DFT results

Task: estimate the MS-PBEl result for a (010)-oriented Ba2SiO2S2 surface [#11] (t_film = 9.1 Å) (remark: doubtful: it includes the strain energy of another functional's geometry).
Answer: surface energy 0.40 J/m2

Q: What does PET-OMat-S (machine-learned potential) give for a (010)-oriented Zn2CdMgSe4 surface [#8] (t_film = 6.2 Å)?
A: The surface energy is 0.34 J/m2.

Q: What does HSE06 give for the (11-20) surface of CaHgO2 [R-3m] (7.1 Å film)?
A: The surface energy is 0.54 J/m2.

Q: What does HSE03 give for a (10-10)-oriented BiMg5 surface [#155] (t_film = 8.0 Å) (remark: doubtful: it includes the strain energy of another functional's geometry)?
A: The surface energy is 0.56 J/m2.

Task: estimate the r2SCAN+rVV10 result for a (001)-oriented beta-Cu4Ti surface (t_film = 12.8 Å).
Answer: surface energy 2.36 J/m2

Q: What does r2SCAN+D3(BJ) give for a (11-20)-oriented Nb2BAs surface [#194] (t_film = 8.4 Å)?
A: The surface energy is 3.15 J/m2.

Q: What does r2SCAN+SOC give for a (110)-oriented IrGe2 surface [#225] (t_film = 8.4 Å) (remark: doubtful: it includes the strain energy of another functional's geometry)?
A: The surface energy is 1.14 J/m2.

Task: estimate the HSE06 result for a (10-10)-oriented GaCo3Fe2 surface [#164] (t_film = 6.9 Å) (remark: doubtful: it includes the strain energy of another functional's geometry).
Answer: surface energy 2.27 J/m2

Q: What does SevenNet-0 (machine-learned potential) give for the (010) surface of Zr5TiZn6 [Cmmm] (20.7 Å film)?
A: The surface energy is 1.52 J/m2.

Q: What does HSE06 give for the (100) surface of La2Ag2O5 [C2/m] (12.3 Å film) (remark: doubtful: it includes the strain energy of another functional's geometry)?
A: The surface energy is 0.60 J/m2.

Q: What does PET-OMat-S (machine-learned potential) give for a (11-20)-oriented Cu7Ag2 surface [#148] (t_film = 6.8 Å)?
A: The surface energy is 1.27 J/m2.

Q: What does r2SCAN+SOC give for a (11-20)-oriented ZrScP2 surface [#166] (t_film = 3.7 Å) (remark: doubtful: it includes the strain energy of another functional's geometry)?
A: The surface energy is 1.48 J/m2.

Task: estimate the r2SCAN result for the (100) surface of Si2CSn [Fmm2] (5.5 Å film).
Answer: surface energy 1.14 J/m2

Task: estimate the PET-OMat-S (machine-learned potential) result for the (111) surface of Li2PtH6 [Fm-3m] (7.6 Å film).
Answer: surface energy 0.11 J/m2

Q: What does HSE06 give for a (11-20)-oriented Bi2AcLi3 surface [#164] (t_film = 4.8 Å)?
A: The surface energy is 0.57 J/m2.

Task: estimate the HSE06 result for the (110) surface of HfTaC2 [P4/nmm] (11.3 Å film) (remark: doubtful: it includes the strain energy of another functional's geometry).
Answer: surface energy 1.67 J/m2

Task: estimate the HSE06 result for the (11-20) surface of Pt2PdNi3 [P3m1] (8.0 Å film) (remark: doubtful: it includes the strain energy of another functional's geometry).
Answer: surface energy 1.83 J/m2

Q: What does rev-vdW-DF2 give for the (010) surface of WHg2TlF6 [Immm] (7.8 Å film) (remark: doubtful: it includes the strain energy of another functional's geometry)?
A: The surface energy is 0.15 J/m2.

Task: estimate the vdW-DF-cx result for a (11-20)-oriented Sn6CuAu3Ni2 surface [#162] (t_film = 10.7 Å) (remark: doubtful: it includes the strain energy of another functional's geometry).
Answer: surface energy 1.08 J/m2

Task: estimate the BEEF-vdW result for the (100) surface of CdHgZnS3 [P21] (12.0 Å film) (remark: doubtful: it includes the strain energy of another functional's geometry).
Answer: surface energy 0.32 J/m2

Task: estimate the r2SCAN+D3(BJ) result for the (010) surface of In2Al3P3As2 [Cm] (8.1 Å film).
Answer: surface energy 0.93 J/m2

Q: What does HISS give for a (010)-oriented RbSbF3Br surface [#2] (t_film = 6.8 Å) (remark: doubtful: it includes the strain energy of another functional's geometry)?
A: The surface energy is 0.11 J/m2.

Task: estimate the r2SCAN+rVV10 result for a (100)-oriented ZrNiGeAs surface [#129] (t_film = 3.7 Å).
Answer: surface energy 1.60 J/m2

Q: What does PBEsol give for a (110)-oriented VNiO4 surface [#15] (t_film = 13.6 Å)?
A: The surface energy is 0.70 J/m2.